Compound  System  Functional  Remark  Result
clean Ru(0001) surface  MoO2Cl2 adsorbed on a full inhibitor layer of ethanol (bound by EtOH → C2H5O* + ½ H2; 5.7 per nm²), less one molecule per cell,, 1.57 nm² cell, gas at 10 Pa  transition-state theory on optB88-vdW//r²SCAN+rVV10  not checked against measurements; it binds more strongly between the inhibitors; the adsorbed precursor is ionized, so this holds only at about one per cell; with estimated vibrations  log10 of the equilibrium fractional coverage by the intact molecule, ignoring reactions (400 °C) -7.7
β-Si3N4(0001) with 6.0 OH and 6.0 NH per nm²  reaction Ru(chd)(CO)3 → Ru(chd)(CO)2* + CO (Ru(chd)(CO)3 = tricarbonyl(1,3-cyclohexadiene)ruthenium), 1.50 nm² cell  ωB97M-V//r²SCAN+rVV10  not checked against measurements; the slab has a lower form  reaction energy (from the separated reactants to the adsorbed products) 0.44 eV; reaction energy (from the separated reactants to the separated products) 0.59 eV; desorption energy of the gaseous product 0.16 eV